When pyrochlore Sc2Si2O7 (space group Fd-3m) (under 2 GPa pressure) is calculated with PET-OMAD-S+D3(BJ) (machine-learned potential), the minimum optical phonon frequency ω_min at the Γ point (imaginary modes negative) is 76.92 cm⁻¹.